Task: estimate the RPBE result for the (001) surface of ReRh2Pt (P4mm).
Answer: RPBE-calculated nitrogen adsorption energy ΔE_N* -0.62 eV

Task: estimate the RPBE result for the (0001) surface of Mn3Fe6Ga3Ge2 (P-6m2).
Answer: RPBE-calculated nitrogen adsorption energy ΔE_N* -0.55 eV, RPBE-calculated oxygen adsorption energy ΔE_O* -0.24 eV and RPBE adsorption energy difference E_ads(N) − E_ads(O) -0.31 eV

Task: estimate the RPBE result for the (11-2) surface plane of W4MoC5 (No. 5).
Answer: RPBE-calculated nitrogen adsorption energy ΔE_N* -0.67 eV

Task: estimate the RPBE result for the (001) surface of Y7Sn3C2 (I4/mmm).
Answer: RPBE-calculated nitrogen adsorption energy ΔE_N* -0.41 eV